Calculated properties

Ca$_{4}$Na$_{5}$O$_{17}$V$_{4}$ in I$\bar{4}$ / a learned potential, on a structure that the potential relaxed and DFT didn't / volume by a learned potential, on a structure that it relaxed and DFT didn't: 13.28 Å³ per atom / formation energy by a learned potential, on a structure that it relaxed and DFT didn't: -2.669 eV per atom / energy above rivals by a learned potential, on a structure that it relaxed and DFT didn't: 37 meV per atom
Si$_{3}$TeZr$_{2}$ in Cmcm / DFT (r2SCAN) / shear modulus: 44 GPa / Young's modulus: 105 GPa